compound & case & theory & remark & result \\
\hline
α-cristobalite SiO$_{2}$(101) surface with a single-silanol density of 4.9 nm⁻² & reaction O-H* + PO(OMe)3 → O-PO(OMe)2* + MeOH (first ligand exchange), cell cross-section 1.63 nm² parallel to the surface & HSE06-D3(BJ)//r2SCAN+rVV10 & not checked against measurements & adsorption energy before reaction, E(adsorbed) − E(separated) -1.23 eV; reaction energy from separated reactants to separated products -0.76 eV; energy of the separated products relative to the separated reactants, at the best site found -0.85 eV; pre-desorption reaction energy, from separated reactants to adsorbed products -1.15 eV; desorption energy of the gaseous product 0.39 eV \\
H-covered Si(001)-2×1 & reaction Ge2H6(g) + H* → GeH3* + GeH4(g) (exchange with a surface group; the molecule's Ge atom gives one of its own H atoms to the leaving group, and takes the surface's) at a surface Si atom, 2.36 nm² cell & ωB97M-V//r2SCAN+rVV10 & not checked against measurements & adsorption energy before reaction, E(adsorbed) − E(separated) -0.49 eV; reaction energy from separated reactants to separated products -0.16 eV; pre-desorption reaction energy, from separated reactants to adsorbed products -0.37 eV; desorption energy of the gaseous product 0.21 eV \\
H-terminated Ge(111) & reaction BCl3(g) + H* → BCl2* + HCl(g) (exchange with a surface group; the two bonds swap partners) at a surface Ge atom, cell cross-section 1.25 nm² parallel to the surface & ωB97M-V//r2SCAN+rVV10 with a CCSD(T) cluster correction & not checked against measurements & adsorption energy before reaction, E(adsorbed) − E(separated) -0.12 eV; reaction energy from separated reactants to separated products 0.42 eV; pre-desorption reaction energy, from separated reactants to adsorbed products 0.26 eV; desorption energy of the gaseous product 0.15 eV \\
otherwise H-covered Si(001)-2×1 & reaction SbH3(g) → SbH2* + H* (dissociative adsorption) at the two atoms of one dimer (bare Ge and bare Ge), 2.36 nm² cell & rev-vdW-DF2//r2SCAN+rVV10 & not checked against measurements & adsorption energy before reaction, E(adsorbed) − E(separated) -0.66 eV; product energy referenced to the separated reactants -1.92 eV \\